HSE run on barium zinc iridium oxide (Ba4ZnIr3O12) (space group R-3m) finished: sizes of the largest moments within atomic spheres (Ir) = 0.92 μB, sizes of the largest moments within atomic spheres (O) = 0.19 μB
HSE run on lithium iron chromium oxide (LiFe4CrO8) (space group C2/m) finished: sizes of the largest moments within atomic spheres (Fe) = 4.00 μB, sizes of the largest moments within atomic spheres (Cr) = 2.40 μB
HSE run on palladium niobium iodide (PdNbI6) (space group C2/m) finished: sizes of the largest moments within atomic spheres (Nb) = 0.79 μB
HSE run on MgMn4Ta4Nb4O24 (space group P2) finished: sizes of the largest moments within atomic spheres (Mn) = 4.23 μB, sizes of the largest moments within atomic spheres (Nb) = 0.35 μB
HSE run on Sr2CoScO6 (space group C2/m) finished: sizes of the largest moments within atomic spheres (Co) = 1.78 μB
HSE run on francium chromium iodide (Fr2CrI4) (space group I4/mmm) finished: sizes of the largest moments within atomic spheres (Cr) = 3.78 μB
HSE run on barium strontium manganese oxide (BaSrMnO4) (space group I4mm) finished: sizes of the largest moments within atomic spheres (Mn) = 2.63 μB
HSE run on zinc niobium fluoride (ZnNbF6) (space group P312) finished: sizes of the largest moments within atomic spheres (Nb) = 0.49 μB
HSE run on indium chromium fluoride (InCrF3) (space group C2/m) finished: sizes of the largest moments within atomic spheres (Cr) = 3.19 μB
HSE run on NiSeO2 (space group Pm) finished: sizes of the largest moments within atomic spheres (Ni) = 1.67 μB, sizes of the largest moments within atomic spheres (O) = 0.19 μB
HSE run on potassium sodium technetium oxide (K3NaTc2O8) (space group C2/m) finished: sizes of the largest moments within atomic spheres (Tc) = 0.42 μB
HSE run on lithium nickel palladium oxide (Li2Ni2PdO6) (space group C2/m) finished: sizes of the largest moments within atomic spheres (Ni) = 0.89 μB, sizes of the largest moments within atomic spheres (O) = 0.11 μB
HSE run on Ba3Cr2SbO9 (space group Ama2) finished: sizes of the largest moments within atomic spheres (Cr) = 2.12 μB, sizes of the largest moments within atomic spheres (O) = 0.17 μB
HSE run on nickel rhodium sulfide (Ni2RhS4) (space group P-1) finished: sizes of the largest moments within atomic spheres (Ni) = 0.55 μB
HSE run on Cs3V4O8(TeO3)2Cl (space group Pnnm) finished: sizes of the largest moments within atomic spheres (V) = 0.68 μB
HSE run on yttrium magnesium cobalt oxide (YMg30CoO32) (space group P4/mmm) finished: sizes of the largest moments within atomic spheres (Co) = 1.87 μB